Simulation summary

Calculations on PbSi$_{3}$CGe$_{3}$ in Pmm2, no. 25 (+3.6% equibiaxial strain in (100)) with r²SCAN yield a length of lattice vector a of 3.839 angstrom, a cell parameter along the b axis of 7.901 angstrom, a cell length c of 5.682 angstrom, a calculated density of 5.024 g/cm3, a ⟨d$_{NN}$⟩ of 2.224 angstrom and a minimum first-shell coordination distance d$_{min}$ of C of 1.930 angstrom.
Calculations on ordered SnSi$_{1.5}$Ge$_{0.5}$C$_{2}$ in P3m1, no. 156 (uniaxial strain ε = +1% along [11$\bar{2}$0]) with r²SCAN yield a length of lattice vector a of 3.421 angstrom, a cell length c of 14.31 angstrom, a calculated density of 5.034 g/cm3, a ⟨d$_{NN}$⟩ of 2.025 angstrom, a minimum first-shell coordination distance d$_{min}$ of Ge of 2.263 angstrom and a longest Ge bond length in the first coordination shell of 2.366 angstrom.
With r²SCAN, we obtain for Hf2RhNiCu2Al2 in P-4m2 a length of lattice vector a of 4.357 angstrom, a cell length c of 6.179 angstrom, a calculated density of 9.905 g/cm3 and a ⟨d$_{NN}$⟩ of 2.656 angstrom.
Calculations on ordered AgGaS$_{1.5}$Te$_{0.5}$ in C2, no. 5 (-0.75% equibiaxial strain in (010)) with HSE06 yield a length of lattice vector a of 12.09 angstrom, a cell parameter along the b axis of 5.890 angstrom, a cell length c of 6.001 angstrom, a calculated density of 5.075 g/cm3, a ⟨d$_{NN}$⟩ of 2.399 angstrom and a minimum first-shell coordination distance d$_{min}$ of Ag of 2.553 angstrom.